Computed values

According to r2SCAN-D4/SMD//B3LYP-D4, oxidation by aqueous H$_{2}$O$_{2}$ of the Ge–H bond in SiGe modeled as a GeH(SiH$_{3}$)F–H cluster (3 further explicit waters, etchant at 1 mol/L, multistep oxidation) (remark: this method missed its lab check) has a ΔG$_{RC}$ relative to isolated reactants (T = 25 °C) of 22.1 kJ mol⁻¹, a G$_{rel}$ of the intermediate (adduct, 25 °C, separated reactants as reference) of 48.3 kJ mol⁻¹, a Gibbs energy at 25 °C of the 2nd TS (forming bond H–O, breaking bonds Ge–H and O–O) minus that of the separated reactants of 96.8 kJ mol⁻¹ and a G$_{rel}$ of the product complex (25 °C, reference: infinitely separated reactants) of -363.2 kJ mol⁻¹.
According to scalar-relativistic r2SCAN, an isolated neutral Co–W atom pair (lowest electronic state found, spin-unrestricted) has a ⟨S^2⟩ at 0.7 Å separation of 8.75, a ⟨S^2⟩ at 0.8 Å separation of 3.81, a ⟨S^2⟩ at 0.9 Å separation of 3.83, a ⟨S^2⟩ at 1 Å separation of 3.87, a ⟨S^2⟩ at 1.1 Å separation of 3.78 and a ⟨S^2⟩ at 1.2 Å separation of 3.76.